Calculated properties

According to RPBE//r²SCAN+rVV10, the reaction Sn* + 4 F* + C2H6(g) → Sn vacancy + SnF3(C2H5)(g) + HF(g) at a top Sn atom (originally bonded to 6 F) on SnF$_{4}$(001) surface (surface area of 1.65 nm² per cell) (remark: r2SCAN+rVV10 missed its lab check on which materials etch) has an overall reaction energy per atom removed of 1.75 eV. At the r²SCAN+rVV10 level, the reaction Hf* + 4 F* + 3 Hacac(g) → Hf vacancy + HfF(acac)3(g) + 3 HF(g) at a top Hf atom (originally bonded to 6 F; already out on the surface, 6.3 Å from its lattice site) on fluorinated ($\bar{1}$11)-oriented slab of monoclinic HfO$_{2}$ with 18.3 × 10¹⁴ fluorine atoms per cm² (on a reconstructed surface, cell area 1.31 nm²) (remark: this method missed its lab check on which materials etch; the surface has many rebuilt forms, and lower ones may exist; the surface is metastable, as it has a lower form) shows an overall reaction energy per atom removed of 2.28 eV. At the r²SCAN+rVV10 level, the etch reaction BaF2(s) + 2 HNMe2(g) → Ba(NMe2)2(g) + 2 HF(g) of bulk BaF2 (Fm-3m) shows an overall reaction energy per atom removed of 7.45 eV. At the RPBE//r²SCAN+rVV10 level, the reaction Hf* + 4 F* + Hacac(g) → Hf vacancy + HfF3(acac)(g) + HF(g) at a top Hf atom (originally bonded to 6 F) on amorphous-phase HfOF$_{2}$ (surface area of 1.39 nm² per cell) (remark: r2SCAN+rVV10 missed its lab check on which materials etch; one site of one small amorphous model) shows an overall reaction energy per atom removed of 0.81 eV. According to HSE06-D3(BJ)//r²SCAN+rVV10, the etch reaction MnCl2(s) + CH3CN(g) → MnCl2(CH3CN)(g) of MnCl$_{2}$ (bulk) (R-3m) (remark: only r2SCAN+rVV10 has a lab check's verdict) has an overall reaction energy per atom removed of 1.55 eV. At the r²SCAN+rVV10 level, the reaction Zr* + 4 F* + 3 Zn(C2H5)2(g) → Zr vacancy + ZrF(C2H5)3(g) + 3 ZnF(C2H5)(g) at a top Zr atom (originally bonded to 6 F) on amorphous-phase ZrF$_{4}$ (surface area of 1.39 nm² per cell) (remark: this method missed its lab check on which materials etch; one site of one small amorphous model) shows an overall reaction energy per atom removed of 6.62 eV. At the ωB97M-V//r²SCAN+rVV10 level, the reaction Al* + 3 F* + 2 iPrOH(g) → Al vacancy + AlF(OiPr)2(g) + 2 HF(g) at a top Al atom (originally bonded to 3 O and 3 F) on fluorinated α-Al$_{2}$O$_{3}$(0001) with 15.3 F/nm² (surface area of 1.37 nm² per cell) (remark: r2SCAN+rVV10 missed its lab check on which materials etch) shows an overall reaction energy per atom removed of 5.58 eV. At the ωB97M-V//r²SCAN+rVV10 level, the etch reaction MgF2(s) + CF3COOH(g) → MgF(CF3COO)(g) + HF(g) of bulk MgF2 (P42/mnm) (remark: only r2SCAN+rVV10 has a lab check's verdict) shows an overall reaction energy per atom removed of 3.75 eV.